Calculated properties

At the DFT-r2SCAN level, BiSbO₂S in P2₁ shows a G of 12 GPa and a Young's modulus E of 29 GPa.
At the DFT-r2SCAN level, MnRu₃ in P6₃/mmc shows a G of 133 GPa and a Young's modulus E of 335 GPa.
At the r²SCAN+rVV10 level, Mg₂Sn₃Se₇S in P2₁3 shows a G of 22 GPa and a Young's modulus E of 58 GPa.
At the DFT-r2SCAN level, Ba₂Be₂ZrO₆ in C2/m shows a G of 43 GPa and a Young's modulus E of 115 GPa.